First-principles data

We ran DFT-r2SCAN on Ag2InGa [P4/mmm] (remark: doubtful) and found that its average Fermi velocity is 11.80 10⁵ m/s.
We ran PBEsol+SOC on TaMo [Pm-3m] (remark: doubtful) and found that its average Fermi velocity is 8.182 10⁵ m/s.
We ran DFT-r2SCAN on LiPt [P-6m2] and found that its average Fermi velocity is 9.270 10⁵ m/s, its directionally averaged bare plasma frequency is 7.061 eV, its intraband plasma frequency ω<sub>p</sub> (E ∥ ab) is 8.308 eV, its Drude ħω_p (c-axis component) is 3.395 eV, its ⟨ρλ⟩ (orientational average) is 9.691 10⁻¹⁶ Ω m² and its bulk resistivity × MFP, basal plane is 7.149 10⁻¹⁶ Ω m².
When divanadium carbide (V<sub>2</sub>C) [P-3m1] is calculated with r²SCAN+rVV10 (remark: doubtful), the average Fermi velocity is 2.149 10⁵ m/s.